First-principles data

Crystal, System, Method, Remark, Potential energy gain after 74.3 fs [eV], Potential energy gain after 114.9 fs [eV], Potential energy gain after 198.9 fs [eV], Potential energy gain after 267.9 fs [eV], Potential energy gain after 366.9 fs [eV], Potential energy gain after 432.9 fs [eV]
"bare Si(100), with buckled dimers (p(2×2))", "one impact of a neutral 15 eV Ar atom, incident along the normal, aimed at a point 0.1 Å from the highest Si atom, on a line that passes 0.10 Å from Si at the top and 1.82 Å from Si 1.4 Å below the top, slab at 0 K, depths below the host's highest atom, negative above it", r2SCAN molecular dynamics, "one trajectory, not a mean", 7.22, 11.06, 9.78, 9.20, 8.60, 6.01